TASK run on regular Si-Si bond with added H and F near the interface of Si4O5N2 on Si(001), 1.0 Å into the Si from interface 1 (remark: one site in one model; one charge is only metastable; the same calculation in HSE06 missed its lab check) finished: defect level (+2/0) above EV of silicon = -0.40 eV
DFT-HSE06 run on O vacancy with added 2 H near the interface of SiO2 on Si(001) (model 2), 1.4 Å into the amorphous SiO2 from interface 1 (remark: one site in one model; one charge is only metastable; the passivant doesn't stay bonded at the defect; this method missed its lab check) finished: defect level (+2/0) above EV of silicon = -1.30 eV, defect level (+1/0) above EV of silicon = -3.22 eV
TASK run on near-interface V_O–H complex for HfO2/SiO2 on Si(001) in model 2, 0.0 Å into the Si from interface 1, the upper (001) face of Si against SiO2 (remark: one site in one model; the same calculation in HSE06 missed its lab check) finished: defect level (+1/-1) above EV of silicon = 0.59 eV